DFT results

Compound  Symmetry  Case  Theory  Remark  Result
trigonal Pd2PtF9  #150  -  DFT-PBEsol  -  DOS within ~0.4 eV of EF 0.732 states/eV per atom
Rb2CuAuI6  I4/mmm  -  DFT (LDA)  doubtful: it includes the strain energy of another functional's geometry  ΔHf -0.92 eV atom⁻¹
cubic RhAsS  #198  -  revTPSS  doubtful: it includes the strain energy of another functional's geometry  ΔHf -0.60 eV atom⁻¹
monoclinic RuCoNi  #12  (100) facet, 20.9 Å slab  DFT-PBEsol  -  surface energy σ 2.72 J/m²
TiPd  -  (100) film, t ≈ 11 Å, outermost Pd atoms replaced with Au  DFT-r2SCAN  -  DOS within ~0.2 eV of EF 1.213 states/eV per atom
monoclinic Ba2CdB2O6  #12  (100) facet, 12.7 Å slab  DFT-HSE06  -  calculated energy gap 4.09 eV
monoclinic NiCo2Se4  #12  (010) facet, 3.5 Å slab  DFT-r2SCAN  doubtful: it includes the strain energy of another functional's geometry  surface energy σ 0.41 J/m²
orthorhombic Sc2NiAl  #25  -  DFT-PBEsol  -  DOS within ~0.4 eV of EF 0.660 states/eV per atom
hexagonal GeC  #187  (11-20) facet, 4.8 Å slab  DFT-r2SCAN  -  mean NN distance 1.764 Å; geometric slab thickness excluding atomic radii 3.205 Å; separation of the closest pair of atoms 1.335 Å
Pt5PdSe12  C2/m  As substituting for Se (site 4 of 4), 1 in 24  vdW-DF  -  DOS within ~0.4 eV of EF 0.200 states/eV per atom
hexagonal ZrRhAs  #189  (10-10) facet, 11.5 Å slab  DFT-r2SCAN  -  calculated energy gap 0.00 eV
tetragonal RuRh2Co  #123  -  DFT-PBEsol  -  net spin moment 0.47 μB/atom
zinc-blende AlAs  F-43m  Br substituting for As, 1 in 27  DFT-r2SCAN  -  unit-cell edge length a 5.688 Å; average nearest-neighbor distance at the 4-coordinate dopant site 2.750 Å; change in average atomic volume 0.527 %
TiGeO4  Cmmm  neutral H interstitial, 24-atom cell, from the pure elements  PET-OMat-S (machine-learned potential)  -  formation enthalpy 0.18 eV
monoclinic VSn2O6  #12  -  r²SCAN+SOC  -  net spin moment 0.11 μB/atom
rhombohedral Sr2Ca2Zn3  #166  -  DFT-r2SCAN  -  DOS within ~0.4 eV of EF 0.761 states/eV per atom